First-principles data

The initial uptake of MoCl5 after the inhibitor pyridine (100 Pa; a layer with a one-molecule gap in each cell wherever it stays) on clean Mo(110) surface versus an a-SiO2 surface with 4.1 OH groups per nm² (precursor pressure of 10 Pa) was studied in transition-state theory on rev-vdW-DF2//r2SCAN+rVV10 (no better than guessing on published processes) (remark: this method missed its lab check on sticking probabilities; first steps on ideal surfaces, not a film's selectivity; one patch of a glass that a learned potential made; the slab has a lower form; this approach missed its lab check on selectivity; uptake on Mo(110) may be too high; uptake on SiO2 may be too low), where its log10 of the uptake rate on Mo(110) over that on SiO2 (250 °C) equals 2.0 and its log10 of the uptake rate on Mo(110) over that on SiO2 (400 °C) equals 2.4.